Computed values

formula, system, functional, remark, "Cu 2p3/2 binding energy (referenced to the Fermi level, calibrated to one measured line) [eV]", copper 2p3/2 core-electron binding energy shift (ΔCEBE) from the same level in the substrate [eV]
bare Cu(111) slab, "surface Cu atom (bonded to 9 Cu, and to O of the adsorbate; level with the adsorbate-free surface's top heavy atom) beside reacted POCl3 (split into Cl2OP (on Cu) and Cl (on Cu)), coverage 1.14 per nm²", RPBE ΔSCF on r²SCAN+rVV10 geometries, "its lab check passed, but had no case like this; other products may be lower", 932.51, -0.30